Simulation summary

ordered W0.5Mo0.5SSe (P3m1), neutral V_S (site 2 of 4), 36-atom host supercell / PBE+D3(BJ) / mean outward relaxation of the nearest neighbours around the defect: 0.007 Å / maximum change in position of a host atom: 0.095 Å
3R-molybdenum disulfide, 2D sheet, 3-layer / non-SCC DFTB+LJ (tight binding) / theoretical energy gap: 1.64 eV
Al3InAsSb3 (R3m), (11-20) surface, 17.3 Å film / DFT (r2SCAN) / E_vac − E_VBM: 4.81 eV
Pt4Os (R-3m), (10-11) slab, 4.8 Å slab / DFT-PBEsol / DOS within ~0.2 eV of EF: 1.286 states/eV per atom